{"compound": "hydroxylated α-Al₂O₃(0001), with 15.3 bridging OH per nm²", "system": "reaction O-H* + Al(acac)3 → O-Al(acac)2* + Hacac (first ligand exchange), 1.37 nm² cell", "method": "r2SCAN+rVV10", "remark": "other bonds change too", "top of the slab's occupied states referenced to vacuum after the step once any gaseous product has left [eV]": -5.24, "E_LUMO of the reacted slab vs. vacuum (any gas-phase product removed) [eV]": -2.09, "Δμ⊥ per cell after the step vs. the surface before it (positive outward, any gas product removed) [e Å]": 0.25}
{"compound": "β-phase Si₃N₄(0001) at coverages of 6.0 NH₂ nm⁻² and 6.0 NH nm⁻²", "system": "reaction N-H* + SnMe4 → N-SnMe3* + CH4 (first ligand exchange), 1.50 nm² cell", "method": "r2SCAN+rVV10", "top of the slab's occupied states referenced to vacuum after the step once any gaseous product has left [eV]": -4.28, "E_LUMO of the reacted slab vs. vacuum (any gas-phase product removed) [eV]": -0.69, "Δμ⊥ per cell after the step vs. the surface before it (positive outward, any gas product removed) [e Å]": -0.03}
{"compound": "α-cristobalite SiO2(101) with 4.9 single silanols per nm²", "system": "reaction Ga-O-H* + TiCl4 → Ga-O-TiCl3* + HCl (next cycle's ligand exchange; following O-H* + GaMe3 → O-GaMe2* + CH4 and then O-GaMe2* + H2O → O-GaMe(OH)* + CH4 and then O-GaMe(OH)* + H2O → O-Ga(OH)2* + CH4; the grafted Ga is bonded to one O and one OH of the surface), 1.63 nm² cell", "method": "r2SCAN+rVV10", "remark": "the starting surface has a lower form", "top of the slab's occupied states referenced to vacuum after the step once any gaseous product has left [eV]": -8.32, "E_LUMO of the reacted slab vs. vacuum (any gas-phase product removed) [eV]": -4.25, "Δμ⊥ per cell after the step vs. the surface before it (positive outward, any gas product removed) [e Å]": -0.37}
{"compound": "Si(100)-(2×1), with one H on each dimer atom", "system": "etch step (*Si)2(*SiH)Si• + Br2(g) → (*Si)2(*SiH)SiBr + Br(g) (the dangling bond taking Br from Br2), 1.18 nm² cell", "method": "r2SCAN+rVV10", "remark": "its k-points omit Γ, so the gap may be too wide", "slab valence band maximum (VBM) including surface states, relative to vacuum, before reaction [eV]": -5.10, "lowest unoccupied level of the slab relative to the vacuum level before reaction [eV]": -3.97, "top of the slab's occupied states relative to vacuum at the end of the step, with any evolved gas removed [eV]": -5.46, "slab LUMO energy vs. vacuum after reaction, with any gas-phase product removed [eV]": -3.78}